crystal, symmetry, system, method, remark, result
HF adsorbed on clean tetragonal W₂N(001) (β-Mo₂N type), -, "molecular adsorption, coverage 0.68 nm⁻²", r2SCAN+rVV10, "the surface is metastable, as it has a lower form; at best metastable, as a reacted form is lower in r2SCAN+rVV10", minimum F-W distance between adsorbate F and surface W 2.32 Å; largest change in F–H bond distance upon adsorption 0.048 Å
an intermediate of the gas-phase addition WOCl4 + BCl3 → W(BCl2O)Cl5, -, "singlet, with both the old and the new bonds", PBE0-D3(BJ)//ωB97X-D3(BJ), not checked against measurements, H − H(separated reactants) at 298 K 1.1 kJ/mol
amorphous Si₃N₄ with 4.3 NH₂ and 4.3 NH per 100 Å² of surface, -, "reaction N-H* + Ru(EtCp)(dmpd) → N-Ru(EtCp)* + Hdmpd (Ru(EtCp)(dmpd) = (2,4-dimethylpentadienyl)(ethylcyclopentadienyl)ruthenium) at a full inhibitor layer of butanal (bound by butanal → C4H8O*; 0.9 per nm²), 1.16 nm² supercell, gas pressure 10 Pa", transition-state theory on optB88-vdW//r2SCAN+rVV10, not checked against measurements; its edge-sharing tetrahedra may be unusually reactive; one patch of a glass that a learned potential made; the slab has a lower form; with estimated vibrations, Arrhenius activation energy for desorption of the gaseous product at 250 °C 1.00 eV; decadic logarithm of the rate constant for release of the gaseous product from the surface in s⁻¹ at 250 °C 10.4
gas-phase dissociative ionization e⁻ + InMe(NH2)2 → In(NH2)2 + CH3⁺ + 2 e⁻, -, -, PBE0-D3(BJ)//ωB97X-D3(BJ), not checked against measurements, thermochemical threshold E_th(0 K) 12.61 eV
amorphous Al₂O₃ surface bearing 7.2 OH groups per nm², -, "reaction O-H* + MoO2Br2 → O-MoOBr2(OH)*, 1.11 nm² surface unit cell", ωB97M-V//r2SCAN+rVV10, r2SCAN+rVV10 missed its lab check on barriers; includes a surface proton's move; one patch of a glass that a learned potential made; the slab has a lower form, activation barrier from the adsorbed state 1.20 eV
amorphous HfO₂ surface bearing 6.7 OH groups per nm², -, "reaction O-H* + HfCp2Me2 → O-Hf(C5H5)Me2* + CpH (HfCp2Me2 = bis(cyclopentadienyl)dimethylhafnium) at a full inhibitor layer of trimethoxy(propyl)silane (bound by Si(nPr)(OMe)3 + H* → SiC5H13O2* + CH4O; 2.5 per nm²), less one molecule per cell,, 1.19 nm² surface unit cell", r2SCAN+rVV10, not checked against measurements; one patch of a glass that a learned potential made, "reaction energy before product desorption, relative to the separated reactants 0.13 eV; reaction energy from the separated reactants to the separated products 0.32 eV"
4H-SiC, P63mc, "Cl on C's site next to a vacancy of Si, 4H polytype, charge +1, spin 1, on the hexagonal site of Si and the quasi-cubic site of C, about Cs symmetry, nucleus: Si with 4 C at 1.83 to 1.91 Å, 1.83 Å from the atom with the most spin, mean of 2 alike", PBEsol on HSE06 geometries, -, spin-up minus spin-down electron count in the atom's Voronoi cell 0.007 electrons
Mo, "Im3̄m, No. 229", "free-standing (110) slab, 1.12 nm thick,, slab of 5 atomic layers, ordered N adlayer (7.1 atoms/nm²) on the top surface, 300 K, transport along [001]", PBEsol on rescaled r2SCAN geometries, not checked against measurements, "width-normalized ballistic conductance 12.5 G₀/nm; Sharvin conductance per unit area 0.877 ×10¹⁵ S/m²; specific ballistic conductance (G/A) divided by its bulk value 0.668; conductivity relative to bulk at the same constant relaxation time 0.479; G_bal/G_bal,clean along the same crystal direction 0.611"
"wurtzite GaN with Sc on 33.3% of the cation sites, with the dopants filling whole columns along c", -, "stress-free, Ga32Sc16N48 cell, lowest unconstrained path found for polarization reversal in 48 formula units", HSE06 on r2SCAN+rVV10 geometries, -, calculated bandgap energy (at the transition state) 3.37 eV
the reaction SiI3CH3* → SiI2CH3* + I* on Si-terminated NbSi2(10-12), -, -, RPBE//rev-vdW-DF2, "not checked against measurements; an adsorbed state has a lower form, perhaps behind a barrier", reaction energy with each species adsorbed separately -1.14 eV
InAs(110) surface without adsorbates, -, "reaction Ga(CH3)3(g) → Ga(CH3)2* + CH3* (dissociative adsorption; Ga(CH3)2 goes to the As atom and CH3 to the In atom) at two bonded surface atoms (bare In and bare As), surface cell area 1.57 nm²", HSE06-D3(BJ)//r2SCAN+rVV10, r2SCAN+rVV10 missed its lab check on barriers, activation energy from the adsorbed state 0.43 eV; ΔE‡ measured from the infinitely separated reactants -0.76 eV; reverse barrier 0.60 eV; effective energy barrier (largest climb from any state to any later state on the path) 0.43 eV
gas-phase electron-impact dissociative ionization e + CH₃CHFCH₃ → CH₃CFCH₃⁺ + H + 2e, -, parent molecule: 2-fluoropropane, ωB97M-V//ωB97X-D3(BJ), -, thermochemical threshold E_th(0 K) 11.09 eV